Computed values

compound  symmetry  functional  remark  excess enthalpy over a mechanical mixture of C2/m H4MnO2Cl2 and C2/m H4MnO2Br2 [meV per atom]
H4MnO2BrCl  Cm, no. 8  DFT-HSE06  doubtful: it includes the strain energy of another functional's geometry  2.942